Simulation summary

| Compound | System | Functional | Remark | Reactant adsorption energy (negative if bound) [eV] | Energy of the product state with respect to the non-interacting reactants [eV] |
|---|---|---|---|---|---|
| a-SiO$_2$ with 4.1 F atoms/nm² | etch step (*O)3SiF + FNO(g) → (*O)2SiF2 + *ONO (FNO breaking the Si-O back bond), central Si with r(Si–F) = 1.56 Å and r(Si–O) = 1.61, 1.62, 1.64 Å before reaction, scissile bond 1.64 Å, A$_{cell}$ = 1.45 nm² | r²SCAN+rVV10 | not checked against measurements; one patch of a glass that a learned potential made; one site of one small amorphous model; the surface is metastable, as it has a lower form | -0.45 | -1.29 |